{"formula": "amorphous-phase Si₃N₄", "case": "reaction Si-N + H2S → Si-SH + H-N of one molecule with one Si-N bond, scission of a representative 1.81 Å bond, with 4 N around the attacked silicon and 3 Si around the leaving nitrogen, whose other bonds lie 114° and 125° from it", "xc": "PBE0-D3(BJ) on r2SCAN+rVV10 geometries", "remark": "barely checked against measurements; a learned potential made the glass; other bonds change too; probably about 0.2 eV too low, to judge by coupled cluster on molecules; the highest of 2 saddles; a higher saddle may lie on the way", "TS energy (relative to the isolated molecule and bare glass) [eV]": 4.28}
{"formula": "amorphous SiO₂ with 4.1×10¹⁴ OH/cm²", "case": "reaction O-H* + Ru(dmbd)(CO)3 → O-Ru(CO)3(dmbd·H)* (Ru(dmbd)(CO)3 = tricarbonyl(2,3-dimethylbutadiene)ruthenium) at a full inhibitor layer of (dimethylamino)trimethylsilane (bound by SiMe3(NMe2) + H* → SiC3H9* + C2H7N; 2.8 per nm²), less one molecule per cell,, cell footprint 1.45 nm²", "xc": "rev-vdW-DF2//r2SCAN+rVV10", "remark": "not checked against measurements; one patch of a glass that a learned potential made; the slab has a lower form", "apparent barrier (transition state vs. separated reactants) [eV]": 1.62, "activation barrier relative to the adsorbed state [eV]": 2.19, "reaction energy before product desorption, relative to the separated reactants [eV]": 0.49}
{"formula": "clean tungsten (110) surface", "case": "reaction Hf(NMe2)4 → C8H23HfN4* + H* (by C-H scission; Hf(NMe2)4 = tetrakis(dimethylamido)hafnium) at a full inhibitor layer of trimethylamine (bound by NMe3 → C3H8N* + ½ H2; 3.4 per nm²), less one molecule per cell,, cell footprint 1.48 nm²", "xc": "optB88-vdW//r2SCAN+rVV10", "remark": "not checked against measurements", "apparent barrier (transition state vs. separated reactants) [eV]": 0.22, "activation barrier relative to the adsorbed state [eV]": 1.22, "transition-state energy difference between the inhibited and uninhibited surfaces (inhibited − uninhibited, each at its best site) [eV]": 3.14, "reaction energy before product desorption, relative to the separated reactants [eV]": -1.15}
{"formula": "amorphous Al₂O₃ with 7.2×10¹⁴ OH/cm²", "case": "reaction O-[C4H12NSi]* + AlMe3 → O-AlMe2* + [C4H12NSi]Me (AlMe3 = trimethylaluminium) at a full inhibitor layer of bis(dimethylamino)dimethylsilane (bound by SiMe2(NMe2)2 + H* → SiC4H12N* + C2H7N; 1.8 per nm²), cell footprint 1.11 nm²", "xc": "ωB97M-V//r2SCAN+rVV10", "remark": "not checked against measurements; from a constrained structure, not a true saddle; one patch of a glass that a learned potential made; the slab has a lower form", "apparent barrier (transition state vs. separated reactants) [eV]": 0.22, "activation barrier relative to the adsorbed state [eV]": 1.90}
{"formula": "clean ruthenium (0001) surface", "case": "reaction [C6H5N]H* + Hf(OtBu)4 → [C6H5N]Hf(OtBu)3* + tBuOH (Hf(OtBu)4 = tetrakis(tert-butoxo)hafnium) at a full inhibitor layer of aniline (bound by aniline → C6H6N* + ½ H2; 1.9 per nm²), cell footprint 1.57 nm²", "xc": "optB88-vdW//r2SCAN+rVV10", "remark": "not checked against measurements", "apparent barrier (transition state vs. separated reactants) [eV]": -0.76, "activation barrier relative to the adsorbed state [eV]": 0.69, "reaction energy before product desorption, relative to the separated reactants [eV]": -1.28, "reaction energy including product desorption, relative to the separated reactants [eV]": -0.45}
{"formula": "amorphous HfO₂ with 6.7×10¹⁴ OH/cm²", "case": "reaction Hf(NMe2)4 → HfC8H24N4(H)* (in which the surface's O-H bond parts, with what it took from the surface in brackets; Hf(NMe2)4 = tetrakis(dimethylamido)hafnium) at a full inhibitor layer of pivalic acid (bound by tBuCOOH + OH* → C5H9O2* + H2O; 3.3 per nm²), less one molecule per cell,, cell footprint 1.19 nm²", "xc": "rev-vdW-DF2//r2SCAN+rVV10", "remark": "not checked against measurements; an unconfirmed saddle; one patch of a glass that a learned potential made", "apparent barrier (transition state vs. separated reactants) [eV]": -0.09, "activation barrier relative to the adsorbed state [eV]": 0.74, "transition-state energy difference between the inhibited and uninhibited surfaces (inhibited − uninhibited, each at its best site) [eV]": 1.78}
{"formula": "clean TiN(100)", "case": "reaction [C2H3O2]* + Ru(EtCp)2 → EtCp* + [C2H3O2]Ru(EtCp)* (Ru(EtCp)2 = bis(ethylcyclopentadienyl)ruthenium) at a full inhibitor layer of acetic acid (bound by AcOH → C2H3O2* + ½ H2; 5.6 per nm²), cell footprint 1.78 nm²", "xc": "r2SCAN+rVV10", "remark": "not checked against measurements; from a constrained structure, not a true saddle", "apparent barrier (transition state vs. separated reactants) [eV]": 4.39, "activation barrier relative to the adsorbed state [eV]": 5.01}
{"formula": "clean copper (111) surface", "case": "reaction Hf(NMe2)4 → C8H23HfN4* + H* (by C-H scission; Hf(NMe2)4 = tetrakis(dimethylamido)hafnium) at a full inhibitor layer of trichloro(propyl)silane (bound by Si(nPr)Cl3 → SiC3H7Cl2* + Cl*; 2.0 per nm²), cell footprint 1.48 nm²", "xc": "optB88-vdW//r2SCAN+rVV10", "remark": "not checked against measurements; an unconfirmed saddle; the inhibitors move aside, over an unknown barrier", "apparent barrier (transition state vs. separated reactants) [eV]": -0.68, "activation barrier relative to the adsorbed state [eV]": 0.25}
{"formula": "borosilicate glass with four B to 15 Si (modelled as Si30B8O72)", "case": "reaction B-O + HF → B-F + H-O of one molecule with one B-O bond, at one 1.37 Å bond picked for a low transition state, with the attacked B bonded to 3 O, and the leaving O to 1 B and 1 Si at an angle of 124° to the bond", "xc": "rev-vdW-DF2 on r2SCAN+rVV10 geometries", "remark": "barely checked against measurements; the glass is a bond-switching model; probably about 0.2 eV too low, to judge by coupled cluster on molecules", "TS energy (relative to the isolated molecule and bare glass) [eV]": 0.34, "barrier to reaction from the molecule's energetically most favourable state beside the bond [eV]": 0.82}